Task: estimate the harmonic transition-state theory on optB88-vdW//rev-vdW-DF2 result for the reaction CH3CHC(O)CHCCHCHCH* + O* → CH3CHC(O)CHCCHCHC* + OH* on Ru(0001) (remark: the same calculation in rev-vdW-DF2 missed its lab check on barriers).
Answer: log₁₀(k1/s⁻¹), forward step, per site with θ = 1 for each adsorbed reactant, T = 200 °C -1.7, log₁₀(k1/s⁻¹), forward step, per site with θ = 1 for each adsorbed reactant, T = 300 °C 0.9, log₁₀(k1/s⁻¹), forward step, per site with θ = 1 for each adsorbed reactant, T = 400 °C 2.8 and log10 kb (s⁻¹ per site, unit coverages) at 300 °C 4.1

Q: What does harmonic transition-state theory on r2SCAN+rVV10//rev-vdW-DF2 give for the decomposition of surface-bound CH₂CHCCH to surface-bound CHCHCCH and hydrogen adatom on Ir(211) (remark: the same calculation in rev-vdW-DF2 missed its lab check on barriers)?
A: The 200 °C forward rate constant, log10(k/s⁻¹) is 7.5, the 300 °C forward rate constant, log10(k/s⁻¹) is 8.5, the 400 °C forward rate constant, log10(k/s⁻¹) is 9.2, the log10 kb (s⁻¹ per site, unit coverages) at 300 °C is 4.8 and the base-10 logarithm of the reactive sticking coefficient at 300 °C is 0.0.

Q: What does harmonic transition-state theory on optB88-vdW//rev-vdW-DF2 give for the reaction HCl* → Cl* + H* on Ni/Si-terminated NiSi(111) precovered with 3.5 Cl per nm² (1.16 nm² cell) (remark: the same calculation in rev-vdW-DF2 missed its lab check on clean surfaces' barriers)?
A: The 200 °C forward rate constant, log10(k/s⁻¹) is 8.9, the 300 °C forward rate constant, log10(k/s⁻¹) is 9.4, the 400 °C forward rate constant, log10(k/s⁻¹) is 9.8 and the log10 γ (reaction probability per gas-phase collision with the surface, no blocking by the layer, 300 °C) is -2.4.

Q: What does harmonic transition-state theory on RPBE//rev-vdW-DF2 give for the reaction AlH(CH3)2Br* + TiBr3* → Al(CH3)2Br* + TiHBr3* on Al-terminated γ-TiAl(110) (remark: a bond is so stretched that an adsorbate may be little more than its pieces; may include the slab's own magnetism; close to its periodic image, so may depend on the cell's size; the barrier may be far too high, as the path may not begin at the reactant's lowest pose; only an estimate, as no saddle converged)?
A: The log₁₀(k1/s⁻¹), forward step, per site with θ = 1 for each adsorbed reactant, T = 200 °C is 4.4, the log₁₀(k1/s⁻¹), forward step, per site with θ = 1 for each adsorbed reactant, T = 300 °C is 5.8 and the log₁₀(k1/s⁻¹), forward step, per site with θ = 1 for each adsorbed reactant, T = 400 °C is 6.8.

Task: estimate the harmonic transition-state theory on r2SCAN+rVV10//rev-vdW-DF2 result for the reaction cyclo[CH(SiCl)CHCHCHCH]* → cyclo[CH(Si)CHCHCHCH]* + Cl* on Si-terminated NbSi2(10-12) (remark: the same calculation in rev-vdW-DF2 missed its lab check on barriers; the barrier may be too low, as DFT didn't follow the whole path).
Answer: 200 °C forward rate constant, log10(k/s⁻¹) 8.9, 300 °C forward rate constant, log10(k/s⁻¹) 9.5, 400 °C forward rate constant, log10(k/s⁻¹) 9.9 and log10 kb (s⁻¹ per site, unit coverages) at 300 °C 3.5

Q: What does harmonic transition-state theory on rev-vdW-DF2 give for the decomposition of surface-bound CH₃CH₂CHC to surface-bound CH₃CHCHC and hydrogen adatom on Ni(111) (remark: this method missed its lab check on barriers)?
A: The 200 °C forward rate constant, log10(k/s⁻¹) is 5.7, the 300 °C forward rate constant, log10(k/s⁻¹) is 7.0, the 400 °C forward rate constant, log10(k/s⁻¹) is 7.9 and the log10 kb (s⁻¹ per site, unit coverages) at 300 °C is 7.1.

Task: estimate the harmonic transition-state theory on RPBE//rev-vdW-DF2 result for the reaction SiFCH3* → CH3* + SiF* on Ru/Si-terminated CsCl-type RuSi(110).
Answer: 200 °C forward rate constant, log10(k/s⁻¹) -0.2, 300 °C forward rate constant, log10(k/s⁻¹) 2.1, 400 °C forward rate constant, log10(k/s⁻¹) 3.6 and log10 kb (s⁻¹ per site, unit coverages) at 300 °C 9.0

Task: estimate the harmonic transition-state theory on r2SCAN+rVV10//rev-vdW-DF2 result for the dissociation of adsorbed CH₄ into adsorbed CH₃ and H on the Co/Si-terminated CoSi(100) surface (remark: the same calculation in rev-vdW-DF2 missed its lab check on barriers; the slab's lower magnetic state isn't used).
Answer: 200 °C forward rate constant, log10(k/s⁻¹) 5.1, 300 °C forward rate constant, log10(k/s⁻¹) 6.2, 400 °C forward rate constant, log10(k/s⁻¹) 7.0, log10 kb (s⁻¹ per site, unit coverages) at 300 °C 8.3 and base-10 logarithm of the reactive sticking coefficient at 300 °C -4.9